Relaxed structures from a DFT study of interstitial O near the interface of amorphous Al2O3 on monolayer MoS2

They can include metastable forms and reference structures, such as a clean host or a free molecule. Learned potentials proposed many of the starting structures, and made any amorphous part.

A periodic cell (Al120H16Mo32O189S64, charge -2), relaxed in HSE06+D3(BJ):
421
Lattice="12.6898 10.9897 0 -12.6898 10.9897 0 0 0 19.6064" pbc="T T T"
S -4.28 4.434 1.605
S -1.096 4.435 1.592
S 2.071 4.43 1.619
S -5.863 7.181 1.62
S -2.701 7.195 1.604
S 0.488 7.183 1.581
S 3.669 7.173 1.596
S 6.831 7.173 1.613
S -10.601 9.918 1.612
S -7.433 9.927 1.614
S -4.275 9.937 1.625
S -1.137 9.936 1.624
S 2.082 9.928 1.609
S 5.248 9.928 1.605
S 8.412 9.922 1.607
S -9.019 12.68 1.606
S -5.851 12.68 1.624
S -2.695 12.683 1.631
S 3.657 12.683 1.613
S 6.824 12.678 1.609
S 9.999 12.674 1.604
S -7.44 15.417 1.613
S -4.273 15.418 1.626
S -1.1 15.417 1.627
S 2.059 15.417 1.644
S 5.237 15.419 1.617
S -2.699 18.17 1.61
S 0.488 18.161 1.598
S 3.667 18.156 1.61
S -1.129 20.909 1.613
S 0.47 1.701 1.652
S 0.46 12.704 1.678
Mo -2.684 3.527 3.136
Mo -4.273 6.261 3.145
Mo -1.1 6.273 3.119
Mo 2.074 6.271 3.13
Mo 5.242 6.259 3.149
Mo -9.016 8.997 3.144
Mo 0.47 9.009 3.124
Mo 3.667 8.999 3.137
Mo 6.83 9.009 3.147
Mo -10.61 11.766 3.136
Mo 2.072 11.765 3.147
Mo 5.24 11.759 3.147
Mo 8.41 11.756 3.14
Mo 11.581 11.751 3.146
Mo -1.104 17.262 3.14
Mo 0.472 19.994 3.13
Mo 0.481 3.537 3.162
Mo 3.659 3.517 3.151
Mo -5.854 9.015 3.159
Mo -2.696 9.016 3.164
Mo 9.994 9.01 3.154
Mo -7.443 11.761 3.151
Mo -4.275 11.763 3.171
Mo -1.116 11.76 3.169
Mo -5.861 14.507 3.166
Mo -2.688 14.513 3.172
Mo 0.478 14.527 3.2
Mo 3.655 14.505 3.164
Mo 6.828 14.507 3.152
Mo 5.243 17.245 3.158
Mo -4.277 17.253 3.156
Mo 2.074 17.258 3.152
S -10.624 9.911 4.635
S 2.061 9.904 4.635
S 0.484 1.687 4.681
S -4.266 4.429 4.686
S -1.107 4.468 4.662
S 2.075 4.454 4.685
S -5.855 7.177 4.689
S -2.677 7.174 4.676
S 0.483 7.183 4.664
S 3.655 7.175 4.682
S 6.824 7.179 4.689
S -7.445 9.929 4.691
S -4.274 9.93 4.712
S -1.097 9.92 4.693
S 5.241 9.924 4.683
S 8.411 9.928 4.691
S -9.032 12.671 4.677
S -5.865 12.677 4.708
S -2.689 12.681 4.71
S 0.482 12.672 4.709
S 3.656 12.664 4.686
S 6.829 12.672 4.687
S 10.004 12.682 4.664
S -7.451 15.422 4.696
S -4.278 15.427 4.707
S 2.079 15.442 4.714
S 5.245 15.415 4.698
S -1.114 15.462 4.7
S -2.686 18.17 4.685
S 0.482 18.176 4.68
S 3.66 18.166 4.694
S -1.1 20.911 4.682
H -10.788 10.68 6.626
H 1.758 10.609 6.666
H -4.424 6.998 6.782
H 8.82 12.678 6.963
O -1.312 3.472 7.294
O -1.01 14.326 7.294
O 2.224 2.636 7.391
H -9.495 13.29 7.379
H 3.138 13.316 7.356
O 2.179 13.603 7.389
O -10.506 10.925 7.514
O 2.17 10.886 7.489
H 7.793 7.656 7.56
O -2.159 9.052 7.644
O -1.083 17.62 7.63
O -1.046 6.477 7.715
O -4.217 6.857 7.712
O 10.517 9.219 7.686
O -4.186 18.014 7.688
O -0.414 0.658 7.808
O 9.309 12.573 7.778
O -3.328 12.796 7.797
O -8.027 13.049 7.779
O 4.684 13.035 7.804
H -3.25 14.798 7.778
O 0.695 8.856 7.866
O -0.397 11.583 7.867
O -5.937 15.411 7.918
O 0.703 19.871 7.865
O 3.934 4.837 8.035
O 1.08 5.304 8.046
O 6.542 15.565 7.991
Al -1.608 1.984 8.056
Al -1.623 12.921 8.068
O -3.111 15.709 8.095
O 3.747 15.766 8.121
Al -1.015 15.872 8.059
O 0.943 16.318 8.055
Al -2.484 18.591 8.141
Al -0.657 4.787 8.174
Al -2.464 7.459 8.169
Al -0.744 9.831 8.229
Al -0.706 20.884 8.238
Al 1.245 1.358 8.27
Al 0.753 7.105 8.308
O 2.654 7.549 8.313
Al 1.264 12.306 8.291
Al 0.683 18.082 8.271
O 2.686 18.567 8.317
Al 2.319 4.128 8.38
O -8.204 9.907 8.4
Al -7.383 14.61 8.359
Al 5.153 14.614 8.415
O 5.511 7.283 8.481
Al -10.249 9.364 8.472
Al 2.466 9.361 8.478
O 4.451 9.958 8.475
Al 2.019 15.019 8.53
Al -4.698 16.426 8.492
Al -5.639 6.072 8.597
O -7.141 7.134 8.571
Al 4.009 6.483 8.712
Al -7.58 11.61 8.673
Al 5.109 11.629 8.743
Al 3.883 17.385 8.764
O -5.923 12.058 9.108
O 6.798 12.09 9.161
Al -4.177 12.41 9.235
O 0.442 2.735 9.266
Al -7.243 8.733 9.336
O 0.603 13.762 9.315
Al 5.451 8.741 9.354
Al 8.544 12.415 9.411
O -10.425 12.113 9.707
O 2.382 12.066 9.692
O -2.034 1.921 9.791
O -2.539 18.195 9.848
O -1.117 4.704 9.891
O -2.602 7.117 9.867
O -1.724 12.89 9.906
O -1.056 15.809 9.857
O 0.197 7.262 10.012
O -0.721 9.859 10.011
O 0.224 18.314 9.992
O -0.667 20.954 10.032
O 2.696 3.824 10.072
O -3.359 11.061 10.089
O -5.872 9.369 10.182
O 6.809 9.378 10.24
O 2.11 9.616 10.249
O -10.579 9.672 10.241
O 9.286 10.985 10.154
O -7.396 14.415 10.156
O 5.252 14.405 10.211
O 2.651 14.767 10.194
O -4.897 16.934 10.21
O -5.14 6.182 10.294
O 3.709 6.193 10.49
O -7.883 11.549 10.474
O 3.694 17.162 10.539
Al 1.69 2.529 10.616
O 4.85 11.54 10.559
O -4.668 13.552 10.562
Al -0.815 14.234 10.601
Al -0.887 3.046 10.673
Al -1.181 6.293 10.717
Al 1.706 13.367 10.702
O 8.008 13.572 10.651
Al -1.137 17.363 10.715
Al -1.458 11.294 10.773
Al 11.04 11.258 10.777
Al -6.465 12.913 10.801
O -8.094 8.593 10.87
O 4.594 8.613 10.903
Al 0.526 8.818 10.898
Al -9.594 11.144 10.928
Al 6.2 12.934 10.856
Al 0.55 19.827 10.896
Al -4.496 10.125 10.971
Al 3.114 11.068 10.953
Al 4.041 4.506 11.063
Al 8.166 10.063 11.084
Al 3.999 15.458 11.123
Al -3.735 18.051 11.22
Al -3.771 7.102 11.266
O -0.253 1.203 11.411
O 0.178 11.836 11.423
Al 3.384 7.567 11.608
Al -5.794 16.483 11.637
Al 3.397 18.555 11.629
O -3.574 8.82 11.711
Al -7.084 9.978 11.688
Al 5.609 9.966 11.726
O 0.567 3.315 11.812
Al -5.862 5.606 11.78
O 9.125 8.766 11.752
O -5.651 11.179 11.926
O 0.516 14.19 11.872
O -2.111 3.451 12.034
O 7.057 11.158 12.016
Al -3.808 14.072 11.972
O -2.097 14.495 11.974
O -2.484 6.171 12.073
O 1.718 7.911 12.133
O -10.133 12.681 12.106
Al 8.849 14.106 12.067
O -2.416 17.222 12.073
O 1.74 18.928 12.13
O 5.357 4.971 12.234
O 2.633 12.65 12.19
O -0.098 16.678 12.235
O -0.154 5.705 12.263
O -0.679 8.427 12.325
O 5.315 15.968 12.309
O -0.652 19.416 12.304
O -8.807 10.376 12.395
O 3.891 10.333 12.452
O -2.08 10.829 12.45
O 10.54 10.776 12.49
O 2.882 4.415 12.604
O 7.727 6.732 12.595
O -6.823 13.271 12.566
O 5.888 13.284 12.622
O -4.953 15.248 12.629
O -4.971 4.322 12.668
O -4.946 6.794 12.713
O 2.874 15.38 12.663
Al 0.684 1.623 12.858
Al -2.23 9.111 12.882
Al 0.751 12.523 12.915
Al -2.216 20.041 12.921
Al -1.727 15.896 13.03
Al 1.004 4.468 13.086
Al -1.737 4.889 13.053
Al 0.406 7.182 13.121
O -6.493 9.047 13.119
O -3.854 12.78 13.143
Al 1.006 15.416 13.097
Al 0.442 18.157 13.112
O 6.218 9.026 13.164
O 8.82 12.791 13.202
O 3.986 7.149 13.297
O 3.993 18.143 13.31
Al -5.596 12.25 13.542
Al 7.087 12.242 13.601
Al -9.507 13.722 13.576
Al 3.202 13.709 13.639
Al -6.593 14.806 13.617
O -11.33 11.055 13.685
Al -2.36 12.035 13.667
Al 10.315 12.02 13.685
Al 6.096 14.809 13.684
Al -9.589 10.852 13.826
O 1.42 11.04 13.836
Al 3.148 10.861 13.887
Al 3.375 5.616 13.984
Al 3.38 16.601 14.007
Al -4.573 16.7 13.993
O -0.703 1.552 14.095
O 1.466 2.883 14.115
Al -4.544 5.716 14.059
O 1.54 5.895 14.138
Al -7.78 8.44 14.109
Al 4.894 8.426 14.121
O -0.684 12.533 14.09
O 1.547 16.881 14.142
O 1.481 13.856 14.163
O -3.038 15.787 14.242
O -0.506 4.347 14.3
O -3.032 4.764 14.286
O -0.506 15.341 14.289
O 4.339 3.893 14.428
O -3.238 8.724 14.367
O 9.467 8.658 14.406
O 4.354 14.88 14.484
O -8.992 12.305 14.617
O -0.604 18.165 14.642
O -0.634 7.16 14.677
Al -5.183 9.169 14.679
Al 7.467 9.16 14.72
O -5.73 10.921 14.728
O 3.754 12.306 14.681
O -6.118 16.238 14.73
O 6.928 10.918 14.788
O -5.812 13.607 14.755
O 6.885 13.611 14.814
O 6.593 16.247 14.783
O -9.026 9.537 14.882
O 3.662 9.52 14.937
O -0.955 9.785 14.996
O -0.977 20.785 14.963
Al -12.426 10.984 15.056
Al 0.265 10.985 15.132
O -2.906 11.441 15.179
O 9.768 11.435 15.202
Al -0.092 2.842 15.375
O -6.651 8.268 15.427
Al -0.09 13.838 15.375
O 6.011 8.256 15.457
Al 0.071 5.648 15.644
O -4.161 6.574 15.648
Al 0.06 16.654 15.633
O -4.211 17.563 15.605
Al -2.488 7.099 15.713
Al -2.544 18.123 15.672
O 3.639 5.862 15.784
O 3.644 16.858 15.801
Al -2.758 4.338 16.01
Al -0.152 8.409 16.002
Al -2.648 9.804 15.961
Al 10.044 9.802 15.977
Al -2.767 15.346 15.961
Al -0.155 19.402 15.968
O 1.183 20.634 16.126
O 0.541 1.309 16.232
O -1.87 2.815 16.237
Al 4.449 4.337 16.18
O -1.881 13.822 16.202
Al 4.445 15.336 16.234
O 1.162 9.649 16.259
O 0.514 12.317 16.281
O -1.681 16.67 16.347
O -1.654 5.648 16.396
O -4.439 9.64 16.36
O 8.25 9.627 16.377
Al -8.599 12.442 16.354
Al 4.1 12.448 16.423
O 0.697 4.122 16.46
Al -5.557 5.523 16.544
Al -9.79 9.545 16.461
Al 2.898 9.547 16.515
Al -5.65 13.759 16.51
O 0.68 15.131 16.467
Al -5.567 16.513 16.497
O 0.973 7.018 16.592
Al -5.606 11.029 16.563
Al 7.082 11.022 16.614
Al -2.833 12.398 16.639
Al 7.041 13.755 16.571
O 0.964 18.02 16.593
O -1.819 8.341 16.748
Al 9.863 12.382 16.667
O -4.338 15.134 16.705
O -1.813 19.328 16.728
O 3.382 3.032 16.779
O -4.329 4.144 16.76
O -6.945 12.314 16.809
O 3.379 14.029 16.827
O 5.754 12.319 16.888
O -6.758 15.09 16.982
O 5.935 15.099 17.03
Al 2.645 6.624 17.082
Al -7.089 8.096 17.116
Al 5.589 8.077 17.144
O -4.527 12.447 17.084
O 8.173 12.438 17.128
Al 2.634 17.626 17.081
O -9.652 11.203 17.17
O 3.03 11.211 17.219
O 3.655 8.142 17.302
O -9.031 8.156 17.265
O -2.134 11.006 17.461
O 10.565 10.984 17.474
Al 2 3.836 17.585
O -6.323 6.681 17.606
O 6.362 6.654 17.6
O -6.721 9.8 17.63
Al 1.977 14.84 17.601
O 5.971 9.78 17.668
Al -11.296 11.789 17.654
Al 1.376 11.796 17.694
H 11.341 10.842 18.037
H -1.367 10.891 18.042
O 2.615 5.31 18.187
O 2.609 16.314 18.191
H -7.234 10.24 18.31
H 5.487 10.202 18.38
O 1.577 2.372 18.54
O -12.306 10.821 18.645
O 1.551 13.382 18.563
O 0.363 10.887 18.744
H 0.577 10.024 19.087
H 0.684 21.141 19.255
H 1.084 2.373 19.374
H 1.066 13.384 19.403
